Computed values

crystal; space group; functional; result
C2H6S2; P21/c; HSE06; "calculated smallest direct band-gap energy E_g,dir 4.92 eV; calculated SOC-corrected band gap 4.88 eV"
Sr2SmCu2TaO8; P4/mmm; r²SCAN+U; "electric field gradient (EFG) V_zz at strontium nuclei 2.63 ×10²¹ V/m²; EFG asymmetry (Sr) 0.00; Sr NQCC (absolute value) 19.4 MHz; position of the highest-frequency peak in the strontium NQR spectrum 3.23 MHz; electric field gradient (EFG) V_zz at copper nuclei -13.8 ×10²¹ V/m²; EFG asymmetry (Cu) 0.00"